AgAlGaLiS<sub>4</sub> (space group I-4) was studied in HSE06 (remark: doubtful: it includes the strain energy of another functional's geometry), where its ΔH<sub>mix</sub> relative to LiAgAl<sub>2</sub>S<sub>4</sub> (I-42m) and LiAgGa<sub>2</sub>S<sub>4</sub> (I-42m) equals 0.586 meV/atom.